{"formula": "orthorhombic BaLaAgSe2S", "sg": "Cmcm, No. 63", "xc": "r²SCAN+rVV10", "mean Bader basin volume (Ag) [Å³]": 20.6, "mean Bader basin volume (Ba) [Å³]": 27.1, "mean Bader basin volume (La) [Å³]": 21.1, "mean Bader basin volume (Se) [Å³]": 34.2, "mean Bader basin volume (S) [Å³]": 27.2}
{"formula": "monoclinic Fr2RbBiBr6", "sg": "P21/c, No. 14", "xc": "r²SCAN+rVV10", "mean Bader basin volume (Fr) [Å³]": 45.7, "mean Bader basin volume (Rb) [Å³]": 27.8, "mean Bader basin volume (Bi) [Å³]": 21.7, "mean Bader basin volume (Br) [Å³]": 44.1}
{"formula": "monoclinic C7H10CuF6NS2", "sg": "C2/c, No. 15", "xc": "r²SCAN+rVV10", "mean Bader basin volume (N) [Å³]": 10.1, "mean Bader basin volume (H) [Å³]": 6.4, "mean Bader basin volume (Cu) [Å³]": 13.1, "mean Bader basin volume (C) [Å³]": 7.5, "mean Bader basin volume (S) [Å³]": 27.7, "mean Bader basin volume (F) [Å³]": 14.7}
{"formula": "orthorhombic Ta2Al3", "sg": "Fdd2, No. 43", "xc": "r2SCAN meta-GGA", "mean Bader basin volume (Ta) [Å³]": 19.5, "mean Bader basin volume (Al) [Å³]": 13.7}
{"formula": "SrSeO4", "sg": "Cmce", "xc": "r2SCAN meta-GGA", "mean Bader basin volume (Sr) [Å³]": 16.8, "mean Bader basin volume (Se) [Å³]": 8.1, "mean Bader basin volume (O) [Å³]": 17.2}
{"formula": "monoclinic BaSiS3", "sg": "C2/c, No. 15", "xc": "r²SCAN+rVV10", "mean Bader basin volume (Ba) [Å³]": 27.3, "mean Bader basin volume (Si) [Å³]": 6.0, "mean Bader basin volume (S) [Å³]": 35.2}
{"formula": "cubic NbMnFe4", "sg": "F-43m, No. 216", "xc": "r2SCAN meta-GGA", "mean Bader basin volume (Nb) [Å³]": 14.8, "mean Bader basin volume (Mn) [Å³]": 12.8, "mean Bader basin volume (Fe) [Å³]": 12.8}
{"formula": "tetragonal Ti3Pd5", "sg": "P4/mmm, No. 123", "xc": "r2SCAN meta-GGA", "mean Bader basin volume (Ti) [Å³]": 9.8, "mean Bader basin volume (Pd) [Å³]": 18.7}
{"formula": "tetragonal MnTiGeO6", "sg": "P42nm, No. 102", "xc": "r²SCAN+U", "mean Bader basin volume (Mn) [Å³]": 6.7, "mean Bader basin volume (Ti) [Å³]": 6.7, "mean Bader basin volume (Ge) [Å³]": 6.0, "mean Bader basin volume (O) [Å³]": 11.3}
{"formula": "trigonal Tl2Zr(PO4)2", "sg": "P-3, No. 147", "xc": "r2SCAN meta-GGA", "mean Bader basin volume (Tl) [Å³]": 31.4, "mean Bader basin volume (Zr) [Å³]": 10.0, "mean Bader basin volume (P) [Å³]": 2.7, "mean Bader basin volume (O) [Å³]": 16.4}
{"formula": "tetragonal Y2ScZnN", "sg": "P4/mmm, No. 123", "xc": "r2SCAN meta-GGA", "mean Bader basin volume (Y) [Å³]": 17.1, "mean Bader basin volume (Sc) [Å³]": 13.8, "mean Bader basin volume (Zn) [Å³]": 36.9, "mean Bader basin volume (N) [Å³]": 15.4}
{"formula": "hexagonal Sr2IrAl3", "sg": "P63/mmc, No. 194", "xc": "r2SCAN meta-GGA", "mean Bader basin volume (Sr) [Å³]": 18.7, "mean Bader basin volume (Ir) [Å³]": 38.7, "mean Bader basin volume (Al) [Å³]": 18.3}